H-covered Si(001)-2×1, strained by −3.0% in its plane, reaction H(g) + H* → H2(g) (abstraction by a radical) at a surface Si atom, 2.22 nm² cell / HSE06-D3(BJ)//r2SCAN+rVV10 (remark: not checked against measurements) / reaction energy from separated reactants to separated products: -1.06 eV / reaction energy ΔE, separated reactants → adsorbed products (before desorption): -1.14 eV / desorption energy of the gaseous product: 0.07 eV